First-principles data

K6Bi2O in Amm2, no. 38, (001)-oriented surface / DFT-r2SCAN (remark: on the first side of (001), nearest to K) / ΔE‡_diss from H2(g) (r²SCAN): 0.05 eV / E_TS for H2 dissociation in r2SCAN: 0.05 eV
Ag3Cu4O8 in P-1, (201) surface / DFT-r2SCAN / electron work function: 6.21 eV
Ti4ON in P-3m1, no. 164, (0001)-oriented surface, another cut of the same face / DFT-r2SCAN / E_surf: 2.22 J/m2
Pr6Y17Mg4Pt7 in P63mc, no. 186 / DFT-PBEsol / bulk elastic modulus: 59 GPa
Sr6Ta5O18 in R-3 / DFT-r2SCAN / shear modulus: 74 GPa / Young modulus: 189 GPa
CeHfSi2O8 in I-4m2 / DFT-r2SCAN / formation energy per atom: -3.36 eV atom⁻¹
Ni2GeMoRe2O14 in P-31c, no. 163 / r²SCAN+U+rVV10 / bulk elastic modulus: 64 GPa
Ni14GaSb in P4/mmm, no. 123 / DFT-r2SCAN (remark: the magnetic order is undecided) / maximum local magnetic moment: 0.96 μB / magnetization: 0.51 T / abs(P(E_F)): 76 % / E(lowest non-FM order) − E(FM): 1 meV per magnetic atom